First-principles data

According to HSE06 on r2SCAN geometries, an In atom (bonded to 5 O; 3.67 Å from the defect) at interstitial H (charge -1; as a hydroxyl; nearest metals Zn at 2.5 Å, In at 2.9 Å, Ga at 3.3 Å, Ga at 3.4 Å and Zn at 3.6 Å) in low-density a-InGaZnO4 model with ρ = 4.75 g·cm⁻³ (remark: such values missed their lab check, which had only other elements; a learned potential made the glass; it may ionize in a larger cell; metals trap two of the electrons, and in HSE06 such forms are almost never as stable as charge +1) has a C_Q(¹¹⁵In) of 327 MHz.